low-density a-InGaZnO4 model with ρ = 4.75 g·cm⁻³, Ga atom (neighbours O at 1.90, 1.91, 1.95, 2.06 and 2.15 Å; nearest metal In at 3.11 Å; 2.55 Å from the defect) at interstitial H (charge +1; as a hydroxyl; nearest metals Zn at 2.5 Å, Ga at 2.6 Å, Zn at 2.6 Å, In at 2.6 Å and In at 2.8 Å); r2SCAN meta-GGA (remark: such values missed their lab check; a learned potential made the glass); gallium-71 quadrupolar coupling C_Q 15.3 MHz; electric-field-gradient (EFG) asymmetry η 0.28